Simulation summary

Task: estimate the PBE+D3 result for LiSbSe2 [#129].
Answer: lowest optical phonon frequency at Γ (imaginary shown as negative) 20.30 cm⁻¹

Task: estimate the DFT (PBE) result for ordered InP0.8As0.2 [#119].
Answer: lowest optical phonon frequency at Γ (imaginary shown as negative) 43.58 cm⁻¹

Task: estimate the EAM (force field) result for Ni4Fe [#12].
Answer: lowest optical phonon frequency at Γ (imaginary shown as negative) 193.3 cm⁻¹

Q: What does DFT-LDA give for PbZnTe2 [P63mc]?
A: The lowest optical phonon frequency at Γ (imaginary shown as negative) is 13.15 cm⁻¹.

Q: What does PET-OMat-S (machine-learned potential) give for Al2AgNi [#12]?
A: The lowest optical phonon frequency at Γ (imaginary shown as negative) is 98.21 cm⁻¹.

Q: What does DFT (PBE) give for AlCu2Ti [#99]?
A: The lowest optical phonon frequency at Γ (imaginary shown as negative) is 170.3 cm⁻¹.

Q: What does PET-OMat-S (machine-learned potential) give for PdNbY [#107]?
A: The lowest optical phonon frequency at Γ (imaginary shown as negative) is 110.4 cm⁻¹.

Task: estimate the DFT (PBEsol) result for HfSiC2 [R3m].
Answer: lowest optical phonon frequency at Γ (imaginary shown as negative) 123.6 cm⁻¹

Task: estimate the DFT (PBEsol) result for WSiC2 [#186].
Answer: lowest optical phonon frequency at Γ (imaginary shown as negative) 49.63 cm⁻¹

Task: estimate the PET-OMAD-S (machine-learned potential) result for Al3P2As [#31].
Answer: lowest optical phonon frequency at Γ (imaginary shown as negative) 74.73 cm⁻¹

Q: What does MACE-MPA-0 (machine-learned potential) give for Ga2InB2P5 [#119]?
A: The lowest optical phonon frequency at Γ (imaginary shown as negative) is 57.43 cm⁻¹.

Task: estimate the DFT (PBEsol) result for MnCdSeTe [#160] (remark: not the ground state).
Answer: lowest optical phonon frequency at Γ (imaginary shown as negative) 35.01 cm⁻¹

Task: estimate the DFT (PBEsol) result for Sr2HfRuO6 [I4/m].
Answer: lowest optical phonon frequency at Γ (imaginary shown as negative) -35.80 cm⁻¹

Q: What does PET-OMat-S (machine-learned potential) give for CoFeN [#31]?
A: The lowest optical phonon frequency at Γ (imaginary shown as negative) is 120.1 cm⁻¹.

Task: estimate the PBE+D3 result for ZnHg2Te3 [#44].
Answer: lowest optical phonon frequency at Γ (imaginary shown as negative) 18.77 cm⁻¹

Q: What does DFT (PBEsol) give for ordered Sc0.6In0.4N [#12]?
A: The lowest optical phonon frequency at Γ (imaginary shown as negative) is 112.7 cm⁻¹.

Task: estimate the SevenNet-l3i5 (machine-learned potential) result for SnMgAs2 [#160].
Answer: lowest optical phonon frequency at Γ (imaginary shown as negative) 50.55 cm⁻¹

Task: estimate the SevenNet-0 (machine-learned potential) result for Zr6CN5 [C2/m].
Answer: lowest optical phonon frequency at Γ (imaginary shown as negative) 131.1 cm⁻¹

Q: What does PET-OMat-S (machine-learned potential) give for Ta2NbC3 [Immm]?
A: The lowest optical phonon frequency at Γ (imaginary shown as negative) is 106.3 cm⁻¹.

Q: What does SevenNet-0 (machine-learned potential) give for CuGaS2 [P3m1]?
A: The lowest optical phonon frequency at Γ (imaginary shown as negative) is 65.17 cm⁻¹.

Task: estimate the DFT (PBE) result for Pb3S2Se [#164].
Answer: lowest optical phonon frequency at Γ (imaginary shown as negative) 46.41 cm⁻¹

Q: What does PET-MAD-S 1.6 (machine-learned potential) give for VTa2C3 [#71]?
A: The lowest optical phonon frequency at Γ (imaginary shown as negative) is 94.09 cm⁻¹.

Task: estimate the EAM (force field) result for AlCu2Ti3 [#59] (remark: doubtful: it relaxed to a cell whose proportions differ from the given one's by over 8%).
Answer: lowest optical phonon frequency at Γ (imaginary shown as negative) 69.48 cm⁻¹

Q: What does SevenNet-l3i5 (machine-learned potential) give for CoRhV2Ge2 [#31] (remark: doubtful: it relaxed to a cell whose proportions differ from the given one's by over 8%)?
A: The lowest optical phonon frequency at Γ (imaginary shown as negative) is 62.22 cm⁻¹.

Task: estimate the DFT (PBE) result for HgGeSe2 [Pmn21] (remark: doubtful: it relaxed to a cell whose proportions differ from the given one's by over 8%).
Answer: lowest optical phonon frequency at Γ (imaginary shown as negative) 26.68 cm⁻¹

Q: What does MACE-MPA-0 (machine-learned potential) give for ordered Mg0.8Cd0.2O [#71]?
A: The lowest optical phonon frequency at Γ (imaginary shown as negative) is 99.23 cm⁻¹.

Q: What does DFT-LDA give for GaInSeTe [#160]?
A: The lowest optical phonon frequency at Γ (imaginary shown as negative) is 43.33 cm⁻¹.

Q: What does DFT (PBEsol) give for Mo3TiN2 [#44]?
A: The lowest optical phonon frequency at Γ (imaginary shown as negative) is 153.1 cm⁻¹.

Q: What does DFT (PBE) give for CoCu2 [I4/mmm]?
A: The lowest optical phonon frequency at Γ (imaginary shown as negative) is 139.6 cm⁻¹.

Q: What does DFT (PBEsol) give for ZnZrHf [#107]?
A: The lowest optical phonon frequency at Γ (imaginary shown as negative) is 134.7 cm⁻¹.

Q: What does PET-OMat-S (machine-learned potential) give for Al2GaIn2As5 [#160]?
A: The lowest optical phonon frequency at Γ (imaginary shown as negative) is 34.23 cm⁻¹.

Q: What does r2SCAN meta-GGA give for NbSiC2 [#160]?
A: The lowest optical phonon frequency at Γ (imaginary shown as negative) is 151.8 cm⁻¹.